DFT results

Calculations on CaTiMo(PO4)3 (R3c) with r²SCAN+U yield a shortest P–O distance of 1.50 angstrom, a shortest Ti–O distance of 1.90 angstrom, a shortest Mo–O distance of 2.04 angstrom and a shortest Ca–O distance of 2.37 angstrom.
Calculations on VFe2Ir (P4/mmm) with DFT-r2SCAN yield a smallest iron–iron separation d_min of 2.62 angstrom and a shortest V–Ir distance of 2.62 angstrom.
Calculations on C18H16O4S2 (P-1) with r²SCAN+rVV10 yield a shortest C–H distance of 1.08 angstrom, a shortest C–O distance of 1.23 angstrom, a smallest carbon–carbon separation d_min of 1.37 angstrom and a shortest C–S distance of 1.71 angstrom.
With DFT-r2SCAN, we obtain for Ta6MnIn (Pm-3) a smallest tantalum–tantalum separation d_min of 2.55 angstrom, a shortest Ta–Mn distance of 2.91 angstrom and a shortest Ta–In distance of 2.93 angstrom.
With r²SCAN+rVV10, we obtain for Zn2InGaCl6 (C2/c) a shortest Zn–Cl distance of 2.22 angstrom, a shortest Ga–Cl distance of 2.98 angstrom and a shortest In–Cl distance of 3.20 angstrom.
Calculations on PuNH (F-43m) with DFT-r2SCAN yield a shortest Pu–H distance of 2.31 angstrom and a shortest Pu–N distance of 2.31 angstrom.
Calculations on Ni2IrZn6 (P-3m1) with DFT-r2SCAN yield a shortest Ir–Zn distance of 2.51 angstrom, a shortest Ni–Zn distance of 2.51 angstrom and a smallest zinc–zinc separation d_min of 2.54 angstrom.
Calculations on Tl5V3Cl12 (P-62m) with r²SCAN+U+rVV10 yield a shortest V–Cl distance of 2.43 angstrom and a shortest Tl–Cl distance of 3.13 angstrom.
Calculations on PbSe (P63/mmc) with r²SCAN+rVV10 yield a shortest Pb–Se distance of 3.08 angstrom.
With r²SCAN+rVV10, we obtain for Ba2NiIr (R3m) a shortest Ni–Ir distance of 2.45 angstrom, a shortest Ba–Ni distance of 3.19 angstrom and a shortest Ba–Ir distance of 3.20 angstrom.
With DFT-r2SCAN, we obtain for SrPdO3 (Pnma) a shortest Pd–O distance of 2.03 angstrom and a shortest Sr–O distance of 2.42 angstrom.
With DFT-r2SCAN, we obtain for LiGe (I41/a) a smallest germanium–germanium separation d_min of 2.54 angstrom and a shortest Li–Ge distance of 2.66 angstrom.
Calculations on NaRhCl4 (C2/c) with r²SCAN+rVV10 yield a shortest Rh–Cl distance of 2.33 angstrom and a shortest Na–Cl distance of 2.72 angstrom.
Calculations on InPuBr4 (C2/c) with r²SCAN+U yield a shortest Pu–Br distance of 2.83 angstrom and a shortest In–Br distance of 3.22 angstrom.
With r²SCAN+U, we obtain for CoHfF6 (R-3m) a shortest Hf–F distance of 2.00 angstrom and a shortest Co–F distance of 2.03 angstrom.
With DFT-r2SCAN, we obtain for ScHfSi2 (Amm2) a smallest silicon–silicon separation d_min of 2.45 angstrom, a shortest Sc–Si distance of 2.71 angstrom and a shortest Hf–Si distance of 2.72 angstrom.